orthorhombic Ti5ReMo2 (#25) by DFT-LDA (remark: doubtful: it includes the strain energy of another functional's geometry) => mixing energy relative to Ti5Mo3 and Ti5Re3 in the Pmm2 structure 1.822 meV/atom